r2SCAN meta-GGA predicts that CuCo4C4 (P-3m1, no. 164) has a heat of formation of 0.50 eV per atom.

r2SCAN+rVV10 gives Cs6CdBr6Cl2 (Fm-3m) a net magnetic moment μ of 0.00 μB/atom.